DFT results

r2SCAN+U run on rhombohedral ZnNi2WO6 (R3) finished: 15 component of the elastic stiffness tensor in Voigt notation = 5.3 GPa
r2SCAN+U+rVV10 run on monoclinic CsFeI3 (C2/c) finished: 46 component of the elastic stiffness tensor in Voigt notation = -0.1 GPa
r2SCAN meta-GGA run on monoclinic BiIr4S8 (C2/m) finished: 46 component of the elastic stiffness tensor in Voigt notation = 14.2 GPa
r2SCAN meta-GGA run on Ag5Mg3F12 (P-62m) finished: 11 component of the elastic stiffness tensor in Voigt notation = 107 GPa, 12 component of the elastic stiffness tensor in Voigt notation = 64.4 GPa, 13 component of the elastic stiffness tensor in Voigt notation = 57.3 GPa, 33 component of the elastic stiffness tensor in Voigt notation = 130 GPa, 44 component of the elastic stiffness tensor in Voigt notation = 18.6 GPa